Calculated properties

| formula | space group | system | functional | remark | result |
|---|---|---|---|---|---|
| amorphous In-Ga-O with In:Ga = 2:1 | - | O atom (bonded to 4 In; 3.42 Å from the defect) at interstitial H (charge -1; as a hydroxyl; nearest metals In at 2.5 Å, In at 2.7 Å, In at 2.7 Å, In at 2.7 Å and In at 2.8 Å) | HSE06 on r²SCAN geometries | such values missed their lab check; a learned potential made the glass; metals trap two of the electrons, and in HSE06 such forms are almost never as stable as charge +1; includes a lasting rearrangement of the glass | ¹⁷O quadrupole coupling C_Q (eQV_zz/h) 2.48 MHz |
| α-Al$_{2}$O$_{3}$(0001) after fluorination, with 15.3 bridging F per nm² | - | recoil ejection of F from the surface, outermost F held by 2 F-Al bonds to the surface, knocked at 25° to the outward normal with a random open azimuth, 9.549 eV recoil, single trajectory, 1.37 nm² slab cell, 0 K | r²SCAN molecular dynamics | - | net potential-energy increase ΔE$_{p}$ after 6.6 fs 1.80 eV; net potential-energy increase ΔE$_{p}$ after 13.12 fs 3.88 eV; net potential-energy increase ΔE$_{p}$ after 20.9 fs 5.43 eV; net potential-energy increase ΔE$_{p}$ after 30.24 fs 6.59 eV; net potential-energy increase ΔE$_{p}$ after 41.29 fs 7.28 eV; net potential-energy increase ΔE$_{p}$ after 53.9 fs 7.65 eV |
| α-Ga2O3 (R-3c) with Ce on 3.12% of the Ga sites (1.3×10²¹ cm⁻³) | - | periodic array of neutral dopants, at the undoped r2SCAN lattice, no spin-orbit coupling | LAK on r²SCAN geometries | not checked against measurements; dopant states pin the Fermi level, so the carrier count is an estimate | E$_{F}$ relative to the CB edge 0.259 eV |
| dissociation of adsorbed Al(C$_{2}$H$_{5}$)$_{3}$ into adsorbed Al(C$_{2}$H$_{5}$)$_{2}$ and C$_{2}$H$_{5}$ on the Al-terminated θ-CuAl$_{2}$(001) surface bearing 2.2 hfac per nm² | - | 1.83 nm² cell, hfac: hexafluoroacetylacetonate | optB88-vdW//rev-vdW-DF2 | the same calculation in rev-vdW-DF2 missed its lab check on clean surfaces' barriers; the barrier may be too high, as the path starts above the reactants' lowest state; the surface itself rearranges; counts from the reactant's rearranged layer; the top may be too high, as its layer is in a higher form than the reactant's; the search may have missed a lower arrangement of the layer; any barrier to entering the layer is left out; only an estimate, as no saddle converged | E$_{TS}$ relative to the gas-phase reactant -0.56 eV |
| Si(100)-(2×1) with every dimer capped by one OH and one H, the OH groups aligned on one side of the row | - | C atom (in C6H19AlN3; bonded to 3 H and N; C-N 1.45 Å; one of 4 alike) of reacted Al(NMe2)3 (turned into C6H19AlN3 (with H from the slab, on O)), coverage 0.85 × 10¹⁴ cm⁻² | r²SCAN on r²SCAN+rVV10 geometries | the surface is metastable, as it has a lower form; other products may be lower | C Bader charge (ground state) 0.41 e; Q$_{Bader}$ of C (final state, incl. core-hole charge) -0.73 e; Bader electrons gained by the adsorbate upon core-hole creation (overestimates the charge transfer) 0.07; highest minus lowest initial-state C 1s core-level shift (CLS) among like atoms 0.19 eV |
| Ru(EtCp)2 adsorbed on bare TiN(111), ending in Ti | - | molecular adsorbate, areal density 0.68 nm⁻² | r²SCAN+rVV10 | the program warned about an electronic state; partly dissociated, with a bond stretched by over 18%; may include a change of the slab's magnetic state; the slab's magnetism is unchecked; the slab's magnetism is probably much exaggerated; at best metastable, as a reacted form is lower in r2SCAN+rVV10 | total Bader charge summed over the adsorbate atoms, net of nuclear charge -4.34 e; change in work function on adsorption (ΔΦ) -1.20 eV; unsigned net spin moment of the adsorbate by Hirshfeld population analysis 0.12 Bohr magnetons |
| the reactant complex of the gas-phase ligand exchange NbH2Cl3 + AlH3 → NbH3Cl2 + AlH2Cl | - | singlet | PBE0-D3(BJ)//ωB97X-D3(BJ) | not checked against measurements | relative enthalpy at 298 K (vs. separated reactants) -143.1 kJ mol⁻¹ |
| the reaction SiH(CH3)3* → SiH(CH3)2* + CH3* on Mo(110) precovered with 8.0 Cl per nm² | - | 1.12 nm² cell | harmonic transition-state theory on RPBE//rev-vdW-DF2 | the barrier may be too high, as the path starts above the reactants' lowest state; the layer rearranges into a higher form than its reference, and a lower one may exist; may be too fast, as any rise to the separated fragments isn't counted | log10(reaction probability per collision from the gas) at 300 °C, site blocking by the layer ignored -40.7 |
| OH-covered a-SiO$_{2}$ with 4.1 OH sites per nm² | - | reaction O-H* + O-Pd(hfac)* → (O)2Pd* + Hhfac (later ligand exchange; following O-H* + Pd(hfac)2 → O-Pd(hfac)* + Hhfac; the grafted Pd is bonded to one O and one OH of the surface), lateral cell size 1.45 nm² | transition-state theory on RPBE//r²SCAN+rVV10 | r2SCAN+rVV10 missed its lab check on barriers; may be largely strain; one patch of a glass that a learned potential made; the products lie above the transition state | base-10 logarithm of the first-order rate constant in s⁻¹ from the initial state at 100 °C -8.9; base-10 logarithm of the first-order rate constant in s⁻¹ from the initial state at 200 °C -4.3; base-10 logarithm of the first-order rate constant in s⁻¹ from the initial state at 300 °C -1.3; base-10 logarithm of the first-order rate constant in s⁻¹ from the initial state at 400 °C 0.8 |
| WBr₅* + B* -> WBr₄* + BBr* on W (110) | - | - | RPBE//rev-vdW-DF2 | this method puts whole depositions too far uphill | reaction energy for separately adsorbed reactants and products -0.49 eV |
| gaseous Co(CO)(NO)(PMe3) | - | name: carbonyl(nitrosyl)(trimethylphosphine)cobalt | binary-encounter-Bethe (BEB) theory on Hartree-Fock orbitals with an ωB97M-V threshold | not checked against measurements; its ionization threshold is unsure; spin-contaminated | peak total electron-impact ionisation cross-section 19.2 Å²; position of the maximum in the electron ionisation cross-section 88 eV |
| monoclinic gallium oxide | - | Fe-In pair (Fe$_{\mathrm{Ga}}$–In$_{\mathrm{Ga}}$), charge 0, spin 5/2, on the Ga site with 6 O at a mean 2.00 Å and the Ga site with 6 O at a mean 2.00 Å, about C1 symmetry, nucleus: Ga with 4 O at 1.82 to 1.85 Å, 3.35 Å from the atom with the most spin | r²SCAN on HSE06 geometries | - | e²qQ/h for ⁶⁹Ga 12.6 MHz; N↑ − N↓ in the atom's Voronoi cell 0.009 electrons |
| amorphous In-Ga-Zn oxide (In:Ga:Zn = 1:4:1) | - | O atom (bonded to 1 In, 1 Ga and 1 Zn; 2.99 Å from the defect) at interstitial H (charge +1; as a hydroxyl; nearest metals Ga at 2.4 Å, Zn at 2.5 Å, Ga at 3.1 Å, Ga at 3.2 Å and Ga at 3.3 Å) | DFT-r2SCAN | not checked against measurements; a learned potential made the glass; includes a lasting rearrangement of the glass; without the cell's charged background, about 0.2 eV higher per unit of positive charge; with the core hole its sign may differ | O 1s binding energy shift in the initial-state approximation, relative to the O mean in the pristine film -0.06 eV; initial-state O 1s core-level shift (CLS) from the same atom's binding energy in the pristine structure -0.21 eV |
| cubic diamond (carbon) | - | Na at a substitutional site (Na$_{\mathrm{C}}$), μ$_{tot}$(q = 0) = 3 μB, μ$_{tot}$(q = -1) = 2 μB | DD-r²SCAN | the spin is unsure | offset ΔQ of the potential energy curve minima for charge states 0 and -1 1.16 amu^½ Å; maximum displacement of any atom between the q = 0 and q = -1 geometries 0.21 Å |
| initially bare GaN(10$\bar{1}$0) surface at HBr coverage of 1.0 nm⁻² | - | reaction HBr(g) → HBr(surface, split or whole), A = 0.99 nm² per surface cell | r²SCAN+rVV10 | not checked against measurements | cumulative average reaction energy up to this coverage, starting from zero -3.29 eV |
| decomposition of SiH$_{2}$Cl$_{2}$* to SiHCl$_{2}$* + H* over silicon-terminated TaSi$_{2}$(10$\bar{1}$2) with preadsorbed iodine (6.5 atoms/nm²) | - | lateral cell area: 1.53 nm² | rev-vdW-DF2 | the barrier may be too high, as the path starts above the reactants' lowest state; the layer rearranges into a higher form than its reference, and a lower one may exist; the search may have missed a lower arrangement of the layer | TS Si···H distance (bond cleavage) 1.79 Å; imaginary frequency of the transition state (magnitude, rigid slab) 638 cm⁻¹; transition-state net Bader charge of the adsorbate -0.38 e; ZPE(TS) − ZPE(reactant state) -0.12 eV |
| Ti–N bond scission by HCl(aq) in the Ti(OH)$_{3}$-NH$_{2}$ cluster model of an oxidized Ti nitride surface | - | via initial addition of the incoming ligand to the metal, 1 M etchant as a preformed complex, 3 added explicit waters | r²SCAN-D4/SMD//B3LYP-D4 | this method missed its lab check; the change with temperature is unreliable; the metal has fewer neighbors than in many solids, so may react far more easily than its film; the metal may hold too few waters; ωB97M-V's barriers on metals are below measured ones | log10 of the Eyring rate constant per bond (s⁻¹) at 80 °C and 1 M preassociated etchant 7.0 |
| the gas-phase dissociation Y(NCO)3 → Y(NCO)2 + NCO | - | - | ωB97M-V//ωB97X-D3(BJ) | not checked against measurements | bond dissociation energy at 0 K 5.32 eV |
| uncovered AlN(10$\bar{1}$0) | - | band of the Si-N stretch of N bonded to three Al and Si (mixed with the symmetric Al-N stretch of N bonded to three Al and Si; skeletal bend at Al bonded to four N; one mode per cell) at the reacting site after the step SiMe3(NMe2) → SiMe3* + NMe2*, A$_{cell}$ = 0.9 nm² | DFT-PBEsol | the product may have lower forms | average interatomic distance in the bonds that stretch 1.788 Å |
| CF$_{4}$ on freestanding 1L-WSe$_{2}$ | - | molecular adsorbate, areal density 0.66 nm⁻² | r²SCAN+rVV10 | - | total Bader charge summed over the adsorbate atoms, net of nuclear charge -0.03 e; vacuum level shift upon adsorption -0.02 eV |
| Rh(acac)3* -> Rh(acac)2* + acac* on Rh(211), NH precoverage 5.6 per nm² | - | 1.78 nm² cell, acac: acetylacetonate | rev-vdW-DF2 | DFT didn't follow the whole path | TS Rh···O distance (bond cleavage) 2.04 Å; imaginary frequency of the transition state (magnitude, rigid slab) 80 cm⁻¹; transition-state net Bader charge of the adsorbate -0.28 e; ZPE(TS) − ZPE(reactant state) -0.04 eV |
| gaseous GaH2Ph | - | name: dihydrido(phenyl)gallium | binary-encounter-Bethe (BEB) theory on G0W0 levels//ωB97X-D3(BJ) | not checked against measurements | k$_{iz}$ (Maxwellian, T$_{e}$ = 2 eV) 6.2e-16 m³/s; k$_{iz}$ (Maxwellian, T$_{e}$ = 3 eV) 4.6e-15 m³/s; k$_{iz}$ (Maxwellian, T$_{e}$ = 5 eV) 2.7e-14 m³/s; k$_{iz}$ (Maxwellian, T$_{e}$ = 10 eV) 1.3e-13 m³/s |
| the reaction AlH2* + CuI* → AlH2I* + Cu* on Al/Cu-terminated η2-CuAl(001) (axes b < c < a) | - | - | RPBE//rev-vdW-DF2 | this method puts whole depositions too far uphill | reaction energy for separately adsorbed reactants and products 0.25 eV |
| reaction 1/2 [ScBr3]2(g) + 4 SiCl4(g) + 7/2 H2(g) → ScSi(s) + 3 SiBrCl3(g) + 7 HCl(g) | - | - | optB88-vdW//rev-vdW-DF2 | this method missed its lab check, putting depositions too far uphill | electronic energy change of the reaction, ΔE 7.15 eV; free energy of reaction, ΔG$_{r}$, at 200 °C and a partial pressure of 1 bar for each gas 5.54 eV; free energy of reaction, ΔG$_{r}$, at 300 °C and a partial pressure of 1 bar for each gas 5.21 eV; free energy of reaction, ΔG$_{r}$, at 400 °C and a partial pressure of 1 bar for each gas 4.87 eV |
| 4H-SiC(000-1), with one F on each top C atom | - | etch step F(g) → F (on its neighbour Si), with the surface's C-Si parted (the first reaction of F• near the C-Si back bond of (*Si)3CF), 0.98 nm² cell | HSE06-D3(BJ)//r²SCAN+rVV10 with a CCSD(T) cluster correction | not checked against measurements; on the hexagonally stacked one of this polytype's two terraces | initial-state adsorption energy E$_{ads}$ (negative values indicate binding) -0.01 eV |
| cubic boron nitride | F$\bar{4}$3m | N vacancy (V$_{\mathrm{N}}$), μ$_{tot}$(q = 0) = 1 μB, μ$_{tot}$(q = -1) = 0 μB | DD-r²SCAN | a lower electronic state was found; such barriers missed their lab check, and real ones can be far lower | classical barrier to electron trapping by the defect in charge state 0, from configuration-coordinate curves 0.00 eV; Marcus electron-capture barrier, q = 0 0.00 eV; ΔE$_{b}$ for h⁺ capture (Marcus), initial charge state -1 1.96 eV |
| monoclinic zirconia | P2$_{1}$/c | Si-Ta pair (Si$_{\mathrm{Zr}}$–Ta$_{\mathrm{Zr}}$), charge +1, atom: Ta with 7 O at 1.95 to 2.24 Å, part of the defect | DFT-r2SCAN | - | net Bader charge on Ta in the ground state 2.94 e |
| silicon vacancy close to the Si(111)/SiO$_{2}$ interface | - | 0.7 Å into the Si from interface 2, at a site bonded to 1 O + 3 Si | DFT-HSE06 | one site in one model; one charge is only metastable; a nearby site is lower; a lower state of another sort isn't counted; the defect moves or rebonds away from this site; this method missed its lab check | E$_{t}$ − E$_{v}$ (+2/+1), Si -0.74 eV; E$_{C}$ − E$_{t}$ (+2/+1, Si) 1.86 eV; +2/+1 trap level above the valence band edge of amorphous SiO$_{2}$ 2.91 eV; (+2/+1) charge transition level below the CBM of amorphous SiO$_{2}$ 4.56 eV |
| reaction in water of the H$_{2}$F$_{3}$⁻ anion with the silicon nitride model compound Si(NHSiH$_{3}$)F$_{2}$-NHSiH$_{3}$ to break the Si–N bond | - | 3 additional explicit water molecules, 1 M etchant, associative mechanism | LC-ωPBE-D3(BJ)/SMD//B3LYP-D4 | this method missed its lab check; rough, as its top isn't a saddle; ωB97M-V's Si-N barriers are far below those from measured etch rates | activation free energy at 25 °C (largest rise from the reactants or any earlier minimum) 59.8 kJ mol⁻¹; log10 of the Eyring rate constant per bond (s⁻¹) at 25 °C and 1 M etchant 2.3 |
| quartz-type germanium dioxide | - | O vacancy (V$_{\mathrm{O}}$), overall spin moment 1 μB when the defect charge is +1, 0 μB when it is 0, metastable arrangement when it is 0 | r²SCAN + one-dimensional multiphonon theory with HSE06 coupling | one charge is never the lowest (negative U); such values missed their lab check badly, and real capture can be far faster | direct multiphonon hole capture cross-section at 300 K, charge state 0 1.8e-20 cm² |
| acid dissociation equilibrium [Ce(C$_{4}$H$_{5}$O$_{6}$)(H$_{2}$O)$_{6}$]³⁺ ⇌ [Ce(C$_{4}$H$_{4}$O$_{6}$)(H$_{2}$O)$_{6}$]²⁺ + H⁺ in water | - | ligand, in any protonation state: L-tartrate | PBE0-D3(BJ)/SMD//B3LYP-D4 with 12 explicit outer waters | the same calculation in ωB97M-V/SMD missed its lab check; the method's mean absolute error on like measurements is 2.2 log units | pKa (25 °C) -4.6 |
| 3C-SiC:In (F-43m, [In] = 1.8×10²¹ cm⁻³, 3.7% of C sites) | - | periodic charge-neutral doping, pristine r2SCAN lattice constants, SOC not included | HSE06 on r²SCAN geometries | this method missed its lab check; dopant states pin the Fermi level, so the carrier count is an estimate | optical mass m$_{opt}$ of the unperturbed host bands filled to the same electron concentration 0.295 m₀; bare plasma energy for the same number of electrons in the rigid bands of the undoped host 0.647 eV |